Computed values

Co2WN3 [Imm2]
functional: r²SCAN
modulus of rigidity (G): 50 GPa
Young's modulus E: 135 GPa

Ca2WTeO8 [P2]
functional: r²SCAN
modulus of rigidity (G): 45 GPa
Young's modulus E: 119 GPa

Mo2AlC [P-6m2]
functional: r²SCAN
modulus of rigidity (G): 110 GPa
Young's modulus E: 282 GPa

TlSe-type TlInTe2
functional: r2SCAN+rVV10
modulus of rigidity (G): 16 GPa
Young's modulus E: 40 GPa

RbKCuVSe4 [F222]
functional: r²SCAN
modulus of rigidity (G): 10 GPa
Young's modulus E: 25 GPa

Hf3TaPd5 [P4/nmm]
functional: r²SCAN
modulus of rigidity (G): 57 GPa
Young's modulus E: 153 GPa

Ta3Co3GaSiAs [P212121]
functional: r²SCAN
modulus of rigidity (G): 120 GPa
Young's modulus E: 308 GPa

Ca2BeGeSiO7 [P21]
functional: r2SCAN+rVV10
modulus of rigidity (G): 61 GPa
Young's modulus E: 155 GPa

Zr8O3N [C2/m]
functional: r²SCAN
modulus of rigidity (G): 100 GPa
Young's modulus E: 251 GPa

FeIr2Zn2 [I4/mmm]
functional: r²SCAN
modulus of rigidity (G): 92 GPa
Young's modulus E: 239 GPa

Ba12Ru2O15 [C2/m]
functional: r²SCAN
modulus of rigidity (G): 43 GPa
Young's modulus E: 110 GPa

Ni6SiTe2 [I4mm]
functional: r2SCAN+rVV10
modulus of rigidity (G): 50 GPa
Young's modulus E: 134 GPa

RbHf7N8 [P-6m2]
functional: r²SCAN
modulus of rigidity (G): 122 GPa
Young's modulus E: 306 GPa

Li2Pt6Ru3IrO12 [P312]
functional: r²SCAN
modulus of rigidity (G): 64 GPa
Young's modulus E: 173 GPa

CsLa2SbS2 [P-3m1]
functional: r2SCAN+rVV10
modulus of rigidity (G): 24 GPa
Young's modulus E: 61 GPa

Mn2GeSi4O12 [P1]
functional: r2SCAN+U+rVV10
modulus of rigidity (G): 37 GPa
Young's modulus E: 97 GPa